Formula & Symmetry & System & Functional & Remark & Result \\
\hline
trigonal MgZnS$_{2}$ & P3m1, #156 & - & PBEsol on HSE06 bands with spin–orbit coupling & - & orientation-averaged electron mobility at 300 K 283.7 cm²/(V s); electron mobility perpendicular to the c axis at 300 K 298.4 cm²/(V s); c-axis electron mobility at 300 K 254.4 cm²/(V s); 300 K electron mobility averaged within the strain plane 298.4 cm²/(V s); electron mobility μ$_{⊥}$ (perpendicular to the strained plane, T = 300 K) 254.4 cm²/(V s); orientation-averaged mobility of holes at 300 K 18.29 cm²/(V s) \\
LaZnSi & P-6m2 & +2% biaxial strain in the (0001) plane & DFT (LDA) & - & density of electronic states g(E) within roughly 0.2 eV on either side of the Fermi level 0.817 states/eV per atom; mean carrier speed at the Fermi energy 2.941 10⁵ m/s; energy difference ΔE with respect to the unstrained lattice 10.15 meV/atom; ⟨σ$_{∥}$⟩ (tension positive) 3.728 GPa \\
trigonal Pt$_{5}$Se$_{6}$Te$_{4}$ & P3m1, #156 & uniaxially strained by +2.25% along [11$\bar{2}$0] & HSE06+D3(BJ) & - & calculated band gap 0.0 eV \\
AgCu2SbTe4 & I-42m & at 6 GPa & DFT-r2SCAN & - & length of lattice vector a 6.029 Å; length of lattice vector c 11.82 Å; density 6.701 g/cm^3; average nearest-neighbor distance 2.542 Å; shortest Te–X distance (X in the first shell) 2.485 Å; maximum first-shell bond length around tellurium 2.747 Å \\
cubic Cs$_{2}$FeCdC$_{6}$N$_{6}$ & Fm$\bar{3}$m, #225 & - & mBEEF & - & calculated band gap 5.0 eV \\
Pd5Pb7 & I4mm & - & DFT-r2SCAN & - & formation energy -0.2 eV per atom \\
orthorhombic CsPbBr3 & Pnma & -0.8% uniaxial strain along [010] & DFT-r2SCAN & without LO-TO splitting & ω$_{max}$(Γ) 148 cm-1 \\
rhombohedral Ti$_{2}$Nb$_{5}$ & R$\bar{3}$m, #166 & - & RPA@r²SCAN & - & formation energy 0.0 eV per atom \\